Calculated properties

amorphous InGaZnO4 of low density (4.75 g/cm³), O atom (bonded to 2 In and 1 Ga; 3.67 Å from the defect) at an O vacancy (charge 0; the missing O was bonded to 2 In and 1 Zn; nearest metals In at 1.8 Å, Zn at 2.2 Å, In at 2.5 Å, Ga at 3.3 Å and In at 3.6 Å) by HSE06 on r²SCAN geometries (remark: such values missed their lab check; a learned potential made the glass; includes a lasting rearrangement of the glass) => ¹⁷O quadrupolar coupling constant C_Q 5.38 MHz